formula; symmetry; theory; remark; enthalpy of formation [eV atom⁻¹]
InAl₂NAs₂; #71; PET-OMAD-S (machine-learned potential); -; -0.15
ordered Cd₀.₂₅Zn₀.₇₅Se₀.₇₅Te₀.₂₅; #25; revTPSS; doubtful: it includes the strain energy of another functional's geometry; -0.53
Cs2La2ZnCdTe6; Amm2; r2SCAN+D4; doubtful: it includes the strain energy of another functional's geometry; -1.37
In₄Bi₃P; #215; GGA-PBEsol; -; 0.04
Ba2SrNa; F-43m; MACE-MPA-0 (machine-learned potential); -; 0.07
BaAg₂Sn₂; #139; SevenNet-l3i5 (machine-learned potential); -; -0.42
ZnPbF6; R-3; RPA@r2SCAN; -; -2.16
CaOs2Al3; P4/mmm; TM; -; -0.25